| Crystal | System | Theory | Remark | Result |
|---|---|---|---|---|
| AlH₂F adsorbed on the Al/Ru-terminated RuAl(110) surface | - | optB88-vdW//rev-vdW-DF2 | the same calculation in rev-vdW-DF2 missed its lab check on binding energies | harmonic Gibbs free energy of adsorption at 10 Pa and 200 °C -2.39 eV; harmonic Gibbs free energy of adsorption at 10 Pa and 300 °C -2.15 eV; harmonic Gibbs free energy of adsorption at 10 Pa and 400 °C -1.91 eV |
| polar orthorhombic (Pca21) HfO₂ with Sr on 6.25% of the cation sites and compensating vacancies on 3.12% of the O sites | (111) film, εxx = εyy = -2%, single SQS cell (Hf₃₀Sr₂O₆₂), lowest unconstrained switching pathway found, 32 f.u. switched | r²SCAN+rVV10 | - | transition-state volume per cation 32.77 Å3; calculated electronic band gap (at the transition state) 4.5 eV |
| polar o-phase (Pca21) Hf₀.₅Zr₀.₅O₂ (111) layer between two grounded Ir (111) contacts | 6 cation planes thick, ordered alloy, fcc Ir strained to fit the film, abrupt single-domain model, polarization counted from cubic fluorite, with 1 O added for each outermost cation at its top interface | RPBE on r²SCAN+rVV10 geometries | not checked against measurements; such voltages were far off in lab checks, mostly with the wrong sign | built-in potential Vbi (n-type Schottky barrier at the top electrode minus that at the bottom, at D = 0) 0.82 V |
| gas-phase ligand exchange BH(CH₃)₂ + BH₃ → BH₂CH₃ + BH₂CH₃ | - | ωB97X-D3(BJ) | - | B–C interatomic distance for the bond that reacts in the first reactant 1.57 Å; MBO(B–C) for the reacting bond in the first reactant 1.17; B partial charge in the first reactant (Hirshfeld scheme) 0.19 e; r(B-H) for the reacting bond of reactant 2 1.20 Å; BO_Mayer(B–H) of the reacting bond in reactant 2 0.98; boron partial charge in reactant 2 (Hirshfeld scheme) 0.18 e |
| non-crystalline Ga-Zn oxide of metal composition Ga:Zn = 1:1 | O atom (bonded to 2 Ga and 2 Zn at 1.85 to 2.15 Å) (the lower in coupling of 2 such), pristine structure from quench run 3 | r²SCAN with semicore states | such values missed their lab check; a learned potential made the glass | electric quadrupole coupling constant C_Q of the O-17 nucleus -2.75 MHz |
| individual H atom on the (100) surface of Pd | - | RPBE | not checked against measurements; the slab's magnetism may be an artefact | ΔE_ads from the free atom (negative = exothermic) -2.620 eV |
| low-cristobalite SiO₂ (101) facet terminated by single silanols at 4.9/nm² | O atom (in a molecule with no bond to the surface; bonded to C and Si; accepting an H bond from O; one of 3 alike) of intact adsorbed SiMe(OMe)3, θ = 0.61 nm⁻² | PBEsol ΔSCF on r²SCAN+rVV10 geometries | its lab check passed, but had no case like this | O 1s core ionization energy (relative to the vacuum level of the surface with no adsorbate, calibrated using one experimental peak) 538.72 eV; O 1s relative binding energy (substrate line set to zero) 0.78 eV |
| H₂O on CH₂CHCHCH₂-precovered Mo(110) (1.8 CH₂CHCHCH₂/nm²) | slab area 1.12 × 10⁻¹⁴ cm² per cell | r²SCAN+rVV10//rev-vdW-DF2 | the same calculation in rev-vdW-DF2 missed its lab check on clean surfaces; the layer has a lower arrangement that the search missed | ΔE_ads (negative for stable adsorption) -0.73 eV; change in adsorption energy relative to the clean surface (positive = weaker binding) 0.07 eV |
| the reaction SiI2* → SiI* + I* on Mo/Si-terminated tetragonal MoSi2(110) | - | RPBE//rev-vdW-DF2 | the saddle has no imaginary mode on a rigid slab | transition-state energy relative to the adsorbed reactant 0.01 eV; apparent activation barrier, referenced to the gas-phase reactant -2.08 eV |
| Sc_Zn substitutional defect at the 180° DW on (21-30) in wz-ZnO | IDB* structure, kink-kink separation 2.5 cells, kink-mediated wall motion using the existing kinks, defect charge state q = +1, areal density 1/(89 Å²) on the wall | PBEsol on r²SCAN+rVV10 geometries | not checked against measurements; uncorrected for its images' field, which can attract the wall | activation energy for the domain wall to step through the defect (easier direction) 0.208 eV; activation energy for the domain wall to step through the defect (harder direction) 0.208 eV; overall DW propagation barrier across the defect site (easier direction) 0.543 eV; Ea for domain-wall motion past the defect (overall, hard direction) 0.543 eV |
| layered hexagonal (held flat) AlN with In on 16.7% of the cation sites and La on 16.7% of the cation sites | stress-free, one quasi-random Al32In8La8N48 cell | GGA-PBEsol | not checked against measurements | total energy relative to the wurtzite structure 286.0 meV per formula unit |
| TS for N penetration into the Al/Rh-terminated RhAl(110) surface | most weakly bound N adatom at a coverage of 5.3 atoms/nm² (4 per cell), the rest remaining adsorbed, between its most stable surface site and its most stable subsurface site within 2.15 Å of the surface | rev-vdW-DF2 | the highest saddle may be that of a move along the surface | lower frequency of the two N modes orthogonal to the reaction coordinate in a rigid host 532 cm-1; frequency ν of the stiffer of the two N vibrations perpendicular to the diffusion path, host held fixed 591 cm-1 |